{"formula": "amorphous gallium-zinc oxide (1:5 Ga:Zn)", "case": "Zn atom (bonded to 4 O at 1.92 to 2.26 Å), defect-free, quenched sample 6", "xc": "r2SCAN with semicore states", "remark": "such values missed their lab check; a learned potential made the glass", "electric quadrupole interaction constant C_Q(⁶⁷Zn) [MHz]": 33.9}
{"formula": "interstitial B atom at the MoSi2(110) (tetragonal) / Ru(0001) coincidence heterointerface", "case": "one solute atom per 1.24 nm², matched at 7:19 surface cells, rotated by 4.2°, Ru strained by 1.6% and 1.3%", "xc": "GGA-PBEsol", "remark": "not checked against measurements; an idealized interface, with no sites tried inside the Ru", "segregation energy for the energetically preferred site, interstitial solute in bulk MoSi2 as reference (negative = stable segregation) [eV]": -1.71}